| Compound | Symmetry | Functional | Lowest direct excitonic transition energy from G₀W₀ and the Bethe–Salpeter equation [eV] |
|---|---|---|---|
| AgHgVO₄ | No. 43 | G0W0 with the Bethe-Salpeter equation (from r2SCAN) | 2.53 |